Computed values

## clean α-Al2O3(0001) surface, ordered monolayer of the phosphonic acid C6H6F9O3P (R-PO(OH)2 → RPO3H* + H*, R = 1H,1H,2H,2H-perfluorohexyl, H* on a surface anion), 2.56 molecules/nm², 1 per cell
rev-vdW-DF2 results
remark: this kind of calculation missed its lab check; protons moved, so the layer isn't quite the equation's product; includes a rearrangement of the surface
monolayer thickness d between the uppermost atoms of the uncoated substrate and of the molecules, neglecting H: 8.9 Å

## pristine Cu(111), ordered monolayer of the phosphonic acid C6H2F5O3P (R-PO(OH)2 → RPO3H* + ½ H2, R = pentafluorophenyl), 3.64 molecules/nm², 2 per cell
rev-vdW-DF2 results
remark: this kind of calculation missed its lab check
monolayer thickness d between the uppermost atoms of the uncoated substrate and of the molecules, neglecting H: 8.1 Å

## bare m-HfO2(-111) surface, ordered monolayer of the phosphonic acid C10H6F17O3P (R-PO(OH)2 → RPO3H* + H*, R = 1H,1H,2H,2H-perfluorodecyl, H* on a surface anion), 3.44 molecules/nm², 3 per cell
rev-vdW-DF2 results
remark: this kind of calculation missed its lab check
monolayer thickness d between the uppermost atoms of the uncoated substrate and of the molecules, neglecting H: 14.2 Å